zinc-blende GaP [F-43m], Pt_{Ga}, charge -2, spin 1/2, about Cs symmetry, nucleus: P with 4 Ga at 2.35 to 2.38 Å, 5.88 Å from the atom with the most spin / DFT-HSE06 (remark: the isotropic part lacks core polarization) / isotropic ³¹P hyperfine coupling a 38.3 MHz / axial ³¹P hyperfine coupling b (A∥ = a + 2b) 4.22 MHz